| crystal | symmetry | case | functional | remark | magnetization M [μB/atom] |
|---|---|---|---|---|---|
| RuWO5 | I4mm | - | OFR2 | - | 0.2 |
| FeLa2TiO6 | P21/c | - | r²SCAN+rVV10 | - | 0.4 |
| Li3UO4 | I4/mmm | +1% uniaxial deformation along [100] | PBEsol+SOC | - | 0.1 |
| VHg2 | I4/mmm | - | HSEsol | - | 0.0 |
| Co3Al | Pm-3m | - | r²SCAN+rVV10 | - | 1.1 |
| ordered VSeBr0.5Cl0.5 | Pm | - | mTASK | - | 0.7 |
| MnIr3 | P4/mmm | ε_biax = +1.5% in the (110) plane | DFT-r2SCAN | not the ground state | 0.0 |
| Mg2MnRuAl2 | Cmmm | - | optB86b-vdW | - | 0.4 |